Computed values

## rhombohedral LaAuO2 (R-3m), P = 10 GPa
GW (G0W0 from PBE) results
theoretical energy band gap: 3.21 eV

## hexagonal MgSnN2 (P-6m2)
MACE-MPA-0 (machine-learned potential) results
second-order elastic constant C44: 95.55 GPa

## tetragonal Au2InSb (P4/mmm)
PET-OMat-S (machine-learned potential) results
remark: doubtful: it relaxed to a cell whose proportions differ from the given one's by over 8%
compression modulus: 70 GPa

## Ga2NP (P-4m2)
HSE06 results
theoretical energy band gap: 1.30 eV